With optB88-vdW, we obtain for orthorhombic NbAsS (Immm) an enthalpy of formation of -0.77 eV per atom.
With DFT (r2SCAN), we obtain for AcScSeO6 (P312) an enthalpy of formation of -2.46 eV per atom.
With r2SCAN+D3(BJ), we obtain for tetragonal Ag₄Se₃ (I4₁/amd) an enthalpy of formation of 0.07 eV per atom.
Calculations on Hf2TaNbS4Se4 (C2/m) with r2SCAN+D3(BJ) yield an enthalpy of formation of -1.36 eV per atom.
Calculations on LaNi2Sn (R-3m) with hybrid DFT (HSE06) yield an enthalpy of formation of -0.54 eV per atom.
With DFT (r2SCAN), we obtain for Mg3V2O8 (R-3m) an enthalpy of formation of -2.82 eV per atom.
With optB88-vdW, we obtain for monoclinic La₄S₂TeSeH₄ (C2/m) (remark: doubtful: it includes the strain energy of another functional's geometry) an enthalpy of formation of -1.61 eV per atom.
With r2SCAN+SOC, we obtain for tetragonal CaZr₂Ag₂ (I4/mmm) an enthalpy of formation of 0.08 eV per atom.
Calculations on trigonal Tl₃ClBr₂ (P3̄m1) with hybrid DFT (HSE06) yield an enthalpy of formation of -1.01 eV per atom.
Calculations on NbMoAl (Imma) with DFT (r2SCAN) yield an enthalpy of formation of -0.20 eV per atom.
Calculations on hexagonal Hf₂Al (P6̄2m) with DFT (LDA) yield an enthalpy of formation of -0.20 eV per atom.
With hybrid DFT (HSE06), we obtain for orthorhombic La₂CuC (Immm) (remark: doubtful: it includes the strain energy of another functional's geometry) an enthalpy of formation of -0.08 eV per atom.
With r2SCAN+SOC, we obtain for TaPdCu4 (F-43m) (remark: doubtful: it includes the strain energy of another functional's geometry) an enthalpy of formation of -0.09 eV per atom.
With DFT (r2SCAN), we obtain for orthorhombic V₅Pb (Cmmm) an enthalpy of formation of 0.12 eV per atom.
Calculations on orthorhombic MgAlGaO₄ (Imma) with DFT (r2SCAN) yield an enthalpy of formation of -2.82 eV per atom.
Calculations on orthorhombic EuMg₂Au (Cmcm) with hybrid DFT (HSE06) yield an enthalpy of formation of -0.49 eV per atom.
Calculations on Cd4Hg2Se4TeS (Cm) with optB88-vdW yield an enthalpy of formation of -0.43 eV per atom.
Calculations on ZrVNbN3 (P3m1) with optB88-vdW (remark: doubtful: it includes the strain energy of another functional's geometry) yield an enthalpy of formation of -1.39 eV per atom.
With DFT-PBEsol, we obtain for tetragonal TaNb₂Pt₃ (P4/mmm) an enthalpy of formation of -0.67 eV per atom.
With hybrid DFT (HSE06), we obtain for monoclinic B₂SiGe₃P₂ (C2) an enthalpy of formation of -0.06 eV per atom.
Calculations on monoclinic TiTaC (P2₁/m) with DFT-PBEsol yield an enthalpy of formation of -0.66 eV per atom.
When HgS (P3221) is measured, the formation enthalpy is -13.9 kcal/mol, or -0.3014 eV/atom (red, 298 K). Calculations on alpha-HgS with r2SCAN+D3(BJ) (remark: doubtful) yield an enthalpy of formation of -0.27 eV per atom.
Calculations on tetragonal Au₅Sn₂ (P4/mmm) with MACE-MPA-0 (machine-learned potential) yield an enthalpy of formation of -0.04 eV per atom.
Calculations on tetragonal NaLiSO₄ (I4̄) with hybrid DFT (HSE06) yield an enthalpy of formation of -1.93 eV per atom.
With LAK, we obtain for hexagonal Mg₃Pd₂CuGa₃ (P6̄2m) (remark: doubtful: it includes the strain energy of another functional's geometry) an enthalpy of formation of -0.38 eV per atom.
With r2SCAN-L, we obtain for orthorhombic ordered Hf₀.₂₅Zr₀.₇₅C (Cmmm) an enthalpy of formation of -1.05 eV per atom.
Experimentally, BaSiF6 (R-3m) has a formation enthalpy of -2894 kJ/mol (298 K). Calculations on rhombohedral BaSiF₆ (R3̄) with PET-MAD-S 1.6 (machine-learned potential) yield an enthalpy of formation of -3.82 eV per atom.
With LAK, we obtain for tetragonal Cs₅AuO₂S (P4/mmm) an enthalpy of formation of -1.22 eV per atom.
With rVV10, we obtain for rhombohedral SnSi₁₃ (R3m) (remark: doubtful: it includes the strain energy of another functional's geometry) an enthalpy of formation of 0.06 eV per atom.
Calculations on tetragonal MnPtCu₂ (I4/mmm) with DFT-PBEsol yield an enthalpy of formation of -0.13 eV per atom.
With DFT (LDA), we obtain for orthorhombic SrB₂Se₄ (Cccm) (remark: doubtful: it includes the strain energy of another functional's geometry) an enthalpy of formation of -0.68 eV per atom.
Calculations on rhombohedral YZnPO (R3̄m) with DFT (r2SCAN) yield an enthalpy of formation of -2.12 eV per atom.